First-principles data

HSE06 predicts that monoclinic Ac2N2Se (space group C2/c) has a calculated direct gap Eg^dir of 1.70 eV, a calculated Eg^SOC of 1.40 eV and a calculated minimum direct band gap with spin-orbit coupling of 1.71 eV.
HSE06 gives alpha-VTeO4 (space group P21/c) a calculated direct gap Eg^dir of 3.47 eV and a calculated Eg^SOC of 3.40 eV.